First-principles data

γ-CuI [F-43m], (110) surface, 10.6 Å film by PBE (remark: doubtful: it includes the strain energy of another functional's geometry) -> surface energy per unit area 0.12 J/m2
YCuAsP(100) slab [P4/nmm], film thickness 3.8 Å by PBEsol -> mean NN distance 2.457 Å, film thickness measured between the outermost atomic centers 2.984 Å, smallest interatomic separation 2.288 Å